DFT results

α-cristobalite SiO2(101) with 4.9 single silanols per nm², band of the bend of OH bonded to Hf (one mode per cell) at the reacting site after the step Hf-O-H* + SiH(NMe2)3 → Hf-O-SiH(NMe2)2* + HNMe2 (earlier: HfCl4 binds at O-H and loses Cl as HCl, then H2O replaces the grafted group's Cl with OH, releasing HCl (three times)), 1.6 nm² cell by PBEsol (remark: not checked against measurements; the product may have lower forms; less sure, as it couples to atoms that were held) → absolute IR intensity A per cell (E-field perpendicular to the surface) 5.9 km/mol
amorphous InGaZnO₄ with a surface OH density of 6.9 nm⁻², band of the symmetric C-H stretch of CH3 bonded to C (2 modes per cell) at the reacting site before the step O-AlMe(OiPr)* + H2O → O-Al(OH)(OiPr)* + CH4 (earlier: AlMe2(OiPr) monomer binds at O-H and loses Me as CH4), 1.2 nm² surface cell by rev-vdW-DF2 (remark: not checked against measurements; one small patch, and a learned potential made the glass) → absolute IR intensity A per cell (E-field perpendicular to the surface) 4.8 km/mol
Si(001)-(2×1) surface terminated with hydrogen except at the reaction site, band of the bend of SiH bonded to three Si (2 modes per cell) at the reacting site after the step Ge2H6(g) → Ge2H5* + H* (at the two atoms of one dimer (bare Si and bare Si)), 2.4 nm² surface cell by PBEsol (remark: not checked against measurements; the product may have lower forms) → absolute IR intensity A per cell (E-field perpendicular to the surface) 14 km/mol
(0001) surface of β-Si₃N₄ bearing 6.0 NH₂ and 6.0 NH per square nanometer, band of the antisymmetric N-H stretch of weakly hydrogen-bonded NH2 bonded to Hf and Si (one mode per cell) at the reacting site after the step N-H* + HfCl4 → N-HfCl3* + HCl, 1.5 nm² surface cell by r2SCAN+rVV10 (remark: not checked against measurements; the product may have lower forms) → absolute IR intensity A per cell (E-field perpendicular to the surface) 11 km/mol
hydroxylated monoclinic HfO2(-111), with 2.3 terminal OH and 2.3 bridging OH per nm², band of the antisymmetric C-H stretch of CH3 bonded to Al and Hf (one mode per cell) at the reacting site after the step O-H* + AlMe3 → O-AlMe2* + CH4, 1.3 nm² cell by PBEsol (remark: not checked against measurements; the product may have lower forms) → absolute IR intensity A per cell (E-field perpendicular to the surface) 0.2 km/mol
pristine α-Al₂O₃(0001), band of the symmetric Si-C stretch of CH3 bonded to Si (mixed with the Al-O stretch of O bonded to three Al and Si; one mode per cell) at the reacting site after the step SiMe3Cl → SiMe3* + Cl*, 1.4 nm² surface cell by PBEsol (remark: not checked against measurements; other bonds also changed, which the equation doesn't show; the product may have lower forms; less sure, as it couples to atoms that were held) → absolute IR intensity A per cell (E-field perpendicular to the surface) 5.1 km/mol
uncovered (0001) face of ruthenium, band of the antisymmetric deformation of CH3 bonded to N (the lower in wavenumber of 2 such; one mode per cell) at the reacting site after the step NMe2* → MeN=CH2* + H* (earlier: NMe2 is adsorbed alone), 1.0 nm² surface cell by PBEsol (remark: not checked against measurements; the product may have lower forms) → absolute IR intensity A per cell (E-field perpendicular to the surface) 0.0 km/mol